Simulation summary

formula  symmetry  method  volume [Å³ per atom]
tetragonal Cu1 Li1 Ni1 Sb2 Zn1  P4/nmm  r²SCAN+rVV10  17